Calculated properties

Compound & Symmetry & Theory & Result \\
\hline
Ag$_5$Al$_7$ & Amm2 & r2SCAN & absorption cross section per unit volume of a small sphere in water from 400 to 700 nm 8.9 μm²/μm³; absorption cross section per unit volume of a small sphere in water from 700 to 1350 nm 1.9 μm²/μm³ \\
TiCo$_4$Ir & F$\bar{4}$3m & r2SCAN & average partial charge on titanium by Bader partitioning 1.51 e; average partial charge on cobalt by Bader partitioning -0.11 e; average partial charge on iridium by Bader partitioning -1.08 e \\
Au$_4$GaSn & C2/m & r2SCAN & ⟨V$_{Bader}$⟩(Au) 22.1 Å³; ⟨V$_{Bader}$⟩(Ga) 12.8 Å³; ⟨V$_{Bader}$⟩(Sn) 18.7 Å³ \\
CoNiPt$_2$ & Cmmm & r2SCAN & optical reflectivity R at 450 nm 62 %; optical reflectivity R at 550 nm 63 %; optical reflectivity R at 633 nm 66 %; optical reflectivity R at 650 nm 66 % \\
TiW$_2$Se$_2$S$_4$ & P3m1 & r2SCAN+rVV10 & number of 3d electrons per titanium atom in filled states 2.8; centroid of the occupied Ti 3d PDOS (E$_F$ = 0) -2.55 eV; number of 5d electrons per tungsten atom in filled states 4.9; centroid of the occupied W 5d PDOS (E$_F$ = 0) -3.88 eV; number of 4p electrons per selenium atom in filled states 4.4; centroid of the occupied Se 4p PDOS (E$_F$ = 0) -2.91 eV \\
Y8As3PTe4 & R-3m & r2SCAN+rVV10 & number of 4d electrons per yttrium atom in filled states 2.1; number of 4s electrons per arsenic atom in filled states 1.5; centroid of the occupied As 4s PDOS (E$_F$ = 0) -11.41 eV; number of 4p electrons per arsenic atom in filled states 3.9; centroid of the occupied As 4p PDOS (E$_F$ = 0) -3.31 eV; number of 3p electrons per phosphorus atom in filled states 4.0 \\
Ti8VBi2 & C2/m & r2SCAN & NN Ti–V separation 2.38 Å; minimum Ti–Ti interatomic distance 2.66 Å; NN Ti–Bi separation 2.94 Å \\
BHSe & C2/m & r2SCAN+rVV10 shifted to the HSE06 gap & index of refraction at 589 nm for light polarized 33° from the c-axis 2.00; refractive index at 589 nm for light polarized at 33° to a 2.19; RI at 589 nm (along b) 2.41 \\